{"compound": "brannerite-type magnesium metavanadate", "method": "r2SCAN", "modulus of rigidity (G) [GPa]": 39.2, "elastic modulus [GPa]": 96.1, "ν": 0.23, "density ρ [g cm⁻³]": 3.65, "bulk modulus B [GPa]": 30.3, "A^U": 5.0}
{"compound": "Cu2ZrTeSeS", "space_group": "C2/m", "method": "r2SCAN", "modulus of rigidity (G) [GPa]": 20.3, "elastic modulus [GPa]": 52.2, "ν": 0.29, "density ρ [g cm⁻³]": 5.45, "bulk modulus B [GPa]": 37.0, "A^U": 0.83}
{"compound": "CaSc2AlO", "space_group": "#123", "method": "r2SCAN", "modulus of rigidity (G) [GPa]": 63.7, "elastic modulus [GPa]": 154, "ν": 0.21, "density ρ [g cm⁻³]": 3.14, "bulk modulus B [GPa]": 87.5, "A^U": 0.20}
{"compound": "C4H8Cl2CuN2O4", "space_group": "#15", "method": "r²SCAN+rVV10", "modulus of rigidity (G) [GPa]": 11.6, "elastic modulus [GPa]": 29.9, "ν": 0.29, "density ρ [g cm⁻³]": 2.16, "bulk modulus B [GPa]": 23.3, "A^U": 0.71}
{"compound": "Mg4Au3Ga", "space_group": "#123", "method": "r2SCAN", "modulus of rigidity (G) [GPa]": 28.1, "elastic modulus [GPa]": 75.4, "ν": 0.34, "density ρ [g cm⁻³]": 8.86, "bulk modulus B [GPa]": 78.4, "A^U": 3.3}
{"compound": "HfNi6Al", "space_group": "P4/mmm", "method": "r2SCAN", "modulus of rigidity (G) [GPa]": 94.5, "elastic modulus [GPa]": 245, "ν": 0.30, "density ρ [g cm⁻³]": 9.85, "bulk modulus B [GPa]": 201, "A^U": 0.88}
{"compound": "YCuZnAl2", "space_group": "#107", "method": "r2SCAN", "modulus of rigidity (G) [GPa]": 57.4, "elastic modulus [GPa]": 144, "ν": 0.25, "density ρ [g cm⁻³]": 5.13, "bulk modulus B [GPa]": 96.0, "A^U": 0.30}
{"compound": "La6Cu6O17", "space_group": "#149", "method": "r2SCAN", "modulus of rigidity (G) [GPa]": 50.7, "elastic modulus [GPa]": 135, "ν": 0.33, "density ρ [g cm⁻³]": 6.10, "bulk modulus B [GPa]": 129, "A^U": 0.23}